DFT results

Crystal  System  Functional  Remark  Result
θ-TaN(0001) with a complete NH layer occupying the sites of the next N layer  reaction N-H* + Hf(NMe2)4 → N-Hf(NMe2)3* + HNMe2 (Hf(NMe2)4 = tetrakis(dimethylamido)hafnium), surface cell area 0.89 nm²  optB88-vdW//r2SCAN+rVV10  not checked against measurements; a structure isn't fully relaxed; its electronic state is in doubt; the gaseous product is hardly bound there  reaction energy (from the separated reactants to the adsorbed products) -0.91 eV
hydroxylated rutile SnO2(110), with 4.7 terminal OH and 4.7 bridging OH per nm²  reaction O-H* + Ru(EtCp)2 → O-Ru(EtCp)* + EtCpH (Ru(EtCp)2 = bis(ethylcyclopentadienyl)ruthenium), 1.29 nm² cell  optB88-vdW//r2SCAN+rVV10  not checked against measurements; sensitive to the slab's thickness  reaction energy (from the separated reactants to the separated products) 0.89 eV
clean Co(0001) surface  reaction Ru(EtCp)2 → C14H17Ru* + H* (by C-H scission; Ru(EtCp)2 = bis(ethylcyclopentadienyl)ruthenium) at a full inhibitor layer of butylphosphonic acid (bound by BuPO3H2 → PC4H10O3* + ½ H2; 5.4 per nm²), less one molecule per cell,, surface cell area 1.47 nm²  r2SCAN+rVV10  -  Bader charge of the reacting Co atom at the transition state 0.14 e; Bader charge of the reacting C atom at the transition state -0.17 e; Bader charge of the reacting H atom at the transition state -0.19 e
clean Mo(110) surface  reaction [O]* + Mo(cht)(CO)3 → [O]Mo(cht)(CO)2* + CO (Mo(cht)(CO)3 = tricarbonyl(cycloheptatriene)molybdenum) at a full inhibitor layer of acetic acid (bound by AcOH → C2H3O* + O* + ½ H2; 3.9 per nm²), 10 Pa gas pressure, 1.54 nm² cell  transition-state theory on r2SCAN+rVV10  not checked against measurements; a spectator ligand has slipped on or left its metal; from a constrained structure, not a true saddle; with estimated vibrations  log10 of the reverse rate constant in s⁻¹ (250 °C) 8.1
a-Si3N4 with 4.3 NH2/nm² and 4.3 NH/nm²  tetrakis(dimethylamido)hafnium adsorbed on a full inhibitor layer of benzoic acid (bound by PhCOOH + NH2* → C7H5O2* + NH3; 4.3 per nm²), less one molecule per cell,, surface cell area 1.16 nm²  HSE06-D3(BJ)//r2SCAN+rVV10  not checked against measurements; one patch of a glass that a learned potential made; the slab has a lower form  molecular adsorption energy (negative if bound) -0.83 eV
TiN(111) surface with a full O monolayer at bulk-continuation N sites, one in three O present as O-H  reaction O-H* + Hf(NMe2)4 → O-Hf(NMe2)3* + HNMe2 (Hf(NMe2)4 = tetrakis(dimethylamido)hafnium) at a full inhibitor layer of 3-hexyne (bound by hexyne + H* → C6H11*; 3.1 per nm²), less one molecule per cell,, 10 Pa gas pressure, 1.62 nm² cell  transition-state theory on rev-vdW-DF2//r2SCAN+rVV10  not checked against measurements; from a constrained structure, not a true saddle; with estimated vibrations  Arrhenius activation energy of the reaction from the adsorbed state (250 °C) 1.72 eV; log10 of the rate constant of the reaction from the adsorbed state in s⁻¹ (250 °C) -6.6; log10 of the reaction probability per collision (250 °C) -21.6
amorphous SiO2 with 4.1 OH per nm²  reaction O-H* + MoO2Cl2 → O-MoO2Cl* + HCl at a full inhibitor layer of phenylphosphonic acid (bound by PhPO3H2 + OH* → PC6H6O3* + H2O; 3.4 per nm²), 1.45 nm² cell  ωB97M-V//r2SCAN+rVV10  not checked against measurements; a higher saddle may lie on the way; a surface atom is drawn up, over an unknown barrier; an unconfirmed saddle; one patch of a glass that a learned potential made; the slab has a lower form  transition-state energy (relative to the separated reactants) 1.08 eV; activation barrier (from the adsorbed state) 2.34 eV
disordered RuO2 on Ru(0001) with an OH density of 3.8 nm⁻² (ruthenium native-oxide model)  reaction HfCpCl3 → Hf(C5H5)Cl2* + Cl* (HfCpCl3 = trichloro(cyclopentadienyl)hafnium), 10 Pa gas pressure, 1.57 nm² cell  transition-state theory on optB88-vdW//r2SCAN+rVV10  r2SCAN+rVV10 missed its lab check on sticking probabilities; a structure isn't fully relaxed; an unconfirmed saddle; includes a change of the surface's moments; its electronic state is in doubt; one patch of a glass that a learned potential made; the product can fall back, so it assumes a further step that takes 1 s; with estimated vibrations  log10 of the net rate per site in s⁻¹, ignoring competing reactions (150 °C) 2.8; log10 of the net rate per site in s⁻¹, ignoring competing reactions (250 °C) 2.2; log10 of the net rate per site in s⁻¹, ignoring competing reactions (350 °C) 1.2; log10 of the net rate per site in s⁻¹, ignoring competing reactions (450 °C) -1.0
native cobalt oxide, modelled as wurtzite CoO(0001) with 5.7 bridging OH/nm²  reaction O-H* + HfCp2Me2 → O-Hf(C5H5)2Me* + CH4 (HfCp2Me2 = bis(cyclopentadienyl)dimethylhafnium), 10 Pa gas pressure, 1.40 nm² cell  transition-state theory on r2SCAN+rVV10  this method missed its lab check on sticking probabilities; an approximate top, which may be no true saddle; the saddle covers only part of the step  log10 of the net rate per site in s⁻¹, ignoring competing reactions (150 °C) 1.1; log10 of the net rate per site in s⁻¹, ignoring competing reactions (250 °C) 0.5; log10 of the net rate per site in s⁻¹, ignoring competing reactions (350 °C) 0.0; log10 of the net rate per site in s⁻¹, ignoring competing reactions (450 °C) -0.2
clean Ru(0001) surface  reaction Ru(tmm)(CO)3 → Ru(tmm)(CO)3* (between the inhibitors; Ru(tmm)(CO)3 = tricarbonyl(trimethylenemethane)ruthenium) at a full inhibitor layer of (dimethylamino)dimethyl(octyl)silane (bound by SiMe2(nOct)(NMe2) → SiC12H28N* + ½ H2; 1.9 per nm²), less one molecule per cell,, surface cell area 1.57 nm²  r2SCAN+rVV10  not checked against measurements; the reference layer relaxed to a lower form; the top may be a constrained point on the way into the layer  transition-state energy (relative to the separated reactants) -0.41 eV; activation barrier (from the adsorbed state) 0.09 eV
Cu2O(100) with 5.6 bridging OH per nm² (a model of copper's native oxide), carrying the product of O-H* + MoO2(acac)2 → O-MoO2(acac)* + Hacac  H2 adsorbed, 10 Pa gas pressure, 1.43 nm² cell  transition-state theory on optB88-vdW//r2SCAN+rVV10  not checked against measurements; the precursor's own reaction is doubtful  log10 of the equilibrium fractional coverage by the intact molecule, ignoring reactions (250 °C) -7.7
amorphous MoO3 with 4.1 OH per nm² (a model of molybdenum's native oxide), carrying the product of O-H* + Ru(acac)2(CO)2 → O-Ru(acac)(CO)2* + Hacac  reaction Ru(acac)(CO)2* + H2 → RuH(CO)2* + Hacac, surface cell area 1.46 nm²  rev-vdW-DF2//r2SCAN+rVV10  not checked against measurements; a lower path may exist; one patch of a glass that a learned potential made; the precursor's own reaction is doubtful  activation barrier (from the adsorbed state) 1.90 eV; transition-state energy (relative to the separated reactants) 1.85 eV
amorphous HfO2 substrate (OH density 6.7/nm²) after the tetrakis(dimethylamino)molybdenum precursor chemisorbs on O-H* and loses one ligand as dimethylamine to leave O-Mo(NMe2)3*  reaction Mo(NMe2)3* + H2 → MoH(NMe2)2* + HNMe2, 10 Pa gas pressure, 1.19 nm² cell  transition-state theory on optB88-vdW//r2SCAN+rVV10  not checked against measurements; one patch of a glass that a learned potential made; the precursor's own reaction is doubtful  Arrhenius activation energy of the reaction from the adsorbed state (250 °C) 0.78 eV; log10 of the rate constant of the reaction from the adsorbed state in s⁻¹ (250 °C) 3.8; log10 of the reverse rate constant in s⁻¹ (250 °C) 7.2; Arrhenius activation energy of desorption of the gaseous product (250 °C) 0.64 eV; log10 of the rate constant of desorption of the gaseous product in s⁻¹ (250 °C) 11.0; log10 of the reaction probability per collision (250 °C) -9.5
clean W(110) surface  H2O adsorbed on a full inhibitor layer of N,N-dimethylaniline (bound by PhNMe2 → C8H10N* + ½ H2; 2.0 per nm²), 10 Pa gas pressure, 1.48 nm² cell  transition-state theory on r2SCAN+rVV10  this method missed its lab check on layers' densities and losses  log10 of the equilibrium fractional coverage by the intact molecule, ignoring reactions (250 °C) -7.5
hydroxylated monoclinic ZrO2(-111), with 4.5 bridging OH per nm², carrying the product of O-H* + Ru(PhEt)(Et-chd) → O-Ru(PhEt)(Et-chd·H)*  H2 adsorbed, surface cell area 1.33 nm²  optB88-vdW//r2SCAN+rVV10  not checked against measurements  molecular adsorption energy (negative if bound) -0.23 eV
Ge(100) (2×1) reconstructed surface with every dimer atom capped by one H  reaction Ge-H* + RuO4 → Ge-(RuO4·H)*, surface cell area 1.28 nm²  r2SCAN+rVV10  this method missed its lab check on barriers; a lower path may exist; the path was followed in a higher electronic state  transition-state energy (relative to the separated reactants) -0.42 eV
amorphous Al2O3 with 7.2 F per nm²  bis(ethylbenzene)molybdenum adsorbed, 2.22 nm² cell, gas at 10 Pa  transition-state theory on r2SCAN+rVV10  not checked against measurements; a structure isn't fully relaxed; one patch of a glass that a learned potential made; the slab has a lower form  log10 of the equilibrium fractional coverage by the intact molecule, ignoring reactions (250 °C) -2.9
clean Cu(111) surface  reaction RuO4 → RuO3* + O* at a full inhibitor layer of butyltrihydroxysilane (bound by Si(nBu)(OH)3 → SiC4H11O3* + ½ H2; 5.4 per nm²), less one molecule per cell,, 10 Pa gas pressure, 1.48 nm² cell  transition-state theory on r2SCAN+rVV10  not checked against measurements; from a constrained structure, not a true saddle; the inhibitors move aside, over an unknown barrier; the rate leaves out the wait in a deeper state, so may be far too fast; the reference layer relaxed to a lower form; the top may be a constrained point on the way into the layer; with estimated vibrations  log10 of the prefactor of the reaction from the adsorbed state in s⁻¹ (250 °C) 11.9; log10 of the rate constant of the reaction from the adsorbed state in s⁻¹ (250 °C) 9.6
bare Ir(111)  reaction MoO2Cl2 → MoO2Cl* + Cl* at a full inhibitor layer of (dimethylamino)trimethylsilane (bound by SiMe3(NMe2) → SiC5H14N* + ½ H2; 1.9 per nm²), less one molecule per cell,, 1.59 nm² cell, gas at 10 Pa  transition-state theory on rev-vdW-DF2//r2SCAN+rVV10  not checked against measurements; the product can fall back, so it assumes a further step that takes 1 s; with estimated vibrations  log10 of the net rate per site in s⁻¹, ignoring competing reactions (250 °C) 1.3; log10 of the net rate per site in s⁻¹, ignoring competing reactions (400 °C) 1.1; log10 of the net rate per site in s⁻¹, ignoring competing reactions (550 °C) -0.7
AlN(0001), with NH2 on three in four of the top Al atoms and NH3 on the rest, carrying the product of RuCpEt(CO)2 → Ru(C5H5)Et(CO)* + CO  reaction Ru(C5H5)Et(CO)* + H2 → RuHEt(CO)* + CpH, 1.00 nm² cell  r2SCAN+rVV10  the polar slab has an unscreened field; the precursor's own reaction is doubtful  length of the new Ru-H bond in the product 1.59 Å
clean β-Mo2N-type tetragonal W2N(001)  bis(ethylcyclopentadienyl)ruthenium adsorbed on a full inhibitor layer of (dimethylamino)trimethylsilane (bound by SiMe3(NMe2) → SiC5H14N* + ½ H2; 2.0 per nm²), surface cell area 1.46 nm²  transition-state theory on r2SCAN+rVV10  not checked against measurements; its electronic state is in doubt; the slab has a lower form; with estimated vibrations  Arrhenius activation energy of molecular desorption (250 °C) 0.95 eV; log10 of the prefactor of molecular desorption in s⁻¹ (250 °C) 18.2; log10 of the rate constant of molecular desorption in s⁻¹ (150 °C) 6.9; log10 of the rate constant of molecular desorption in s⁻¹ (250 °C) 9.1; log10 of the rate constant of molecular desorption in s⁻¹ (350 °C) 10.6
clean Pt(111) surface  H2O adsorbed on a full inhibitor layer of acetic acid (bound by AcOH → C2H3O2* + ½ H2; 7.2 per nm²), surface cell area 1.67 nm²  r2SCAN+rVV10  includes a rearrangement of the surface  change in the cell's dipole moment on adsorption (positive if its positive end points outward) -0.18 e Å; change in work function on adsorption 0.19 eV; zero-point correction to the adsorption energy 0.11 eV; harmonic entropy of adsorption (250 °C, 1 bar) -144 J/(mol K)
NH2/H-terminated Si(100)-(2×1) (one of each per dimer, all NH2 on the same side of the dimer row)  MoCl5 adsorbed on a full inhibitor layer of butanethiol (bound by BuSH + NH2* → C4H9S* + NH3; 3.4 per nm²), less one molecule per cell,, 10 Pa gas pressure, 1.18 nm² cell  transition-state theory on rev-vdW-DF2//r2SCAN+rVV10  not checked against measurements; with estimated vibrations  log10 of the equilibrium fractional coverage by the intact molecule, ignoring reactions (400 °C) -6.1
amorphous Ta2O5 at 4.7 OH·nm⁻² bearing the O-MoH(C5H5)2* species left when Cp2MoH2 reacts with O-H* and gives off H2  reaction MoH(C5H5)2* + H2 → MoH2(C5H5)* + CpH, surface cell area 1.27 nm²  HSE06-D3(BJ)//r2SCAN+rVV10  not checked against measurements; one patch of a glass that a learned potential made; the precursor's own reaction is doubtful; the slab has a lower form  activation barrier (from the adsorbed state) 2.10 eV; transition-state energy (relative to the separated reactants) 2.00 eV; reaction energy (from the separated reactants to the adsorbed products) 0.54 eV; reaction energy (from the separated reactants to the separated products, with the surface annealed) 1.90 eV
hydroxylated wurtzite ZnO(0001), with 5.6 bridging OH per nm²  tricarbonyl(trimethylenemethane)ruthenium adsorbed on a full inhibitor layer of (dimethylamino)trimethylsilane (bound by SiMe3(NMe2) + H* → SiC3H9* + C2H7N; 2.8 per nm²), less one molecule per cell,, 1.44 nm² cell  ωB97M-V//r2SCAN+rVV10  not checked against measurements; the polar slab has an unscreened field  molecular adsorption energy (negative if bound) -0.90 eV
hydrogen-terminated 4H-SiC(0001) surface with one H bonded to each topmost Si  reaction Si-H* + Hf(MeCp)2Me(OMe) → Si-Me* + HfH(MeCp)2(OMe) (Hf(MeCp)2Me(OMe) = methoxo(methyl)bis(methylcyclopentadienyl)hafnium), surface cell area 0.98 nm²  r2SCAN+rVV10  on the hexagonally stacked one of this polytype's two terraces  Bader charge of the reacting Si atom at the transition state 2.78 e; Bader charge of the reacting H atom at the transition state -0.66 e; Bader charge of the reacting Hf atom at the transition state 2.28 e; Bader charge of the reacting C atom at the transition state -0.55 e